According to HSE, interstitial C (C$_\text{i}$) in zinc-blende CdS has a shortest C–S bond length, q = +4 of 1.71 Å, a shortest C–S bond length, q = +3 of 1.75 Å, a shortest C–S bond length, q = +1 of 1.59 Å and a shortest C–S bond length, q = 0 of 1.66 Å.